Computed values

When the gas-phase ligand exchange Ta(N(CH3)2)5 + AlH(CH3)2 → TaH(N(CH3)2)4 + Al(N(CH3)2)(CH3)2 is calculated with ωB97X-D3(BJ), the d(Ta-N) for the reacting bond of reactant 1 is 2.02 angstrom, the Ta–N Mayer bond order in the first reactant (reacting bond) is 1.10, the Hirshfeld charge of Ta in the first reactant is 0.73 e, the d(Al–H) of the reacting bond in the second reactant is 1.59 angstrom, the Mayer bond order (MBO) of the reactive Al–H bond in the second reactant is 0.94 and the q_Hirshfeld(Al) in reactant 2 is 0.55 e.